Calculations on InAsS [No. 11] with DFT-LDA yield a GH of 34.44 GPa, an E_VRH of 88.27 GPa, an isotropic Poisson ratio (VRH) of 0.281, a speed of sound (longitudinal, polycrystalline) of 4.370 km/s, an aggregate shear-wave velocity VS of 2.410 km/s and a ΘD (elastic) of 291.2 K.
Calculations on SbTe₅ [No. 10] with PET-OMAD-S (machine-learned potential) yield a GH of 10.22 GPa, an E_VRH of 28.43 GPa, an isotropic Poisson ratio (VRH) of 0.390, a speed of sound (longitudinal, polycrystalline) of 2.905 km/s, an aggregate shear-wave velocity VS of 1.232 km/s and a ΘD (elastic) of 131.7 K.
Calculations on CoTa₃ [No. 123] with PET-OMat-S (machine-learned potential) yield a GH of 44.38 GPa, an E_VRH of 123.9 GPa, a c11 of 240.6 GPa, a c12 of 193.6 GPa, a c13 of 168.8 GPa and a c33 of 241.8 GPa.
Calculations on Ru₅NiCo₂ [No. 139] with SevenNet-0 (machine-learned potential) yield a GH of 29.89 GPa, an E_VRH of 86.19 GPa, a highest Γ-point phonon frequency of the simulation cell of 234.4 cm-1, a ΔE_mix vs. P4/mmm CoNi₃ and P4/mmm CoRu₃ of -13.30 meV/atom, an isotropic Poisson ratio (VRH) of 0.442 and a speed of sound (longitudinal, polycrystalline) of 5.054 km/s.
Calculations on SnZrMg₄O₈ [No. 10] with MACE-MPA-0 (machine-learned potential) yield a GH of 73.73 GPa, an E_VRH of 187.8 GPa, a highest Γ-point phonon frequency of the simulation cell of 666.0 cm-1, a ΔE_mix vs. Pbam Mg₂ZrO₄ and Pbam Mg₂SnO₄ of 1.193 meV/atom, an isotropic Poisson ratio (VRH) of 0.274 and a speed of sound (longitudinal, polycrystalline) of 7.345 km/s.
Calculations on Ga₂ZnTe₂Se₂ [No. 5] with PBE0 yield a GH of 23.54 GPa, an E_VRH of 58.39 GPa, a highest Γ-point phonon frequency of the simulation cell of 240.6 cm-1, an isotropic Poisson ratio (VRH) of 0.240, a speed of sound (longitudinal, polycrystalline) of 3.608 km/s and an aggregate shear-wave velocity VS of 2.109 km/s.
With PET-MAD-S 1.6 (machine-learned potential), we obtain for ZnLiPdCa [No. 160] a GH of 19.00 GPa, an E_VRH of 50.03 GPa, a c11 of 93.00 GPa, a c12 of 50.90 GPa, a c13 of 24.11 GPa and a c33 of 53.73 GPa.
Calculations on W5Fe [P4/mmm] with EAM (force field) yield a GH of 137.0 GPa, an E_VRH of 351.6 GPa, a c11 of 465.1 GPa, a c12 of 189.6 GPa, a c13 of 183.1 GPa and a c33 of 397.2 GPa.
With PET-OMAD-S+D3(BJ) (machine-learned potential), we obtain for HgGaAlSe4 [I-4] a GH of 21.34 GPa, an E_VRH of 54.61 GPa, a c11 of 57.27 GPa, a c12 of 26.73 GPa, a c13 of 36.06 GPa and a c33 of 62.51 GPa.
Calculations on Sn₂GaFe₃ [No. 191] with GGA-PBEsol yield a GH of 68.71 GPa, an E_VRH of 175.2 GPa, a c11 of 235.3 GPa, a c12 of 111.8 GPa, a c13 of 55.37 GPa and a c33 of 255.0 GPa.
Calculations on AlVTiN [No. 187] with PET-MAD-S 1.6 (machine-learned potential) yield a GH of 110.4 GPa, an E_VRH of 266.1 GPa, a c11 of 263.6 GPa, a c12 of 54.67 GPa, a c13 of 103.5 GPa and a c33 of 327.0 GPa.
With PET-OMAD-S (machine-learned potential), we obtain for In₄PAsN₂ [No. 111] a GH of 36.33 GPa, an E_VRH of 95.26 GPa, a c11 of 121.3 GPa, a c12 of 70.37 GPa, a c13 of 63.79 GPa and a c33 of 118.2 GPa.